First-principles data

diamond cubic elemental silicon, Sn–vacancy pair, charge -1, spin 1/2, about C2h symmetry, nucleus: Si with 4 Si at 2.35 to 2.36 Å, 3.9 Å from the atom with the most spin, mean of 4 alike by r2SCAN on HSE06 geometries (remark: sensitive to the k-mesh) -> spin density integrated over the atom's Voronoi cell 0.017 electrons
HfO2 (Pca21), interstitial O, charge +1, spin 1/2, about C1 symmetry, nucleus: Hf with 7 O at 2.03 to 2.25 Å, 4.56 Å from the atom with the most spin by DD-PBE0 on HSE06 geometries (remark: this charge is never the stable one; the electron may be partly the host's own) -> spin density integrated over the atom's Voronoi cell 0.002 electrons
4H-carborundum, defect pair of C-site F and C-site N, 4H polytype, charge +1, spin 1/2, on the hexagonal site of C and the quasi-cubic site of C, about C1 symmetry, nucleus: Si with 3 C at 1.87 to 1.99 Å, 3.11 Å from the atom with the most spin by PBEsol on HSE06 geometries (remark: this charge is never the stable one) -> spin density integrated over the atom's Voronoi cell 0.071 electrons
low quartz (silicon dioxide), defect pair of Si-site As and O-site F, charge -1, spin 1/2, about C1 symmetry, nucleus: F with 1 Si at 1.58 Å, part of the defect, 2.83 Å from the atom with the most spin by PBEsol on HSE06 geometries (remark: this charge is never the stable one) -> spin density integrated over the atom's Voronoi cell 0.033 electrons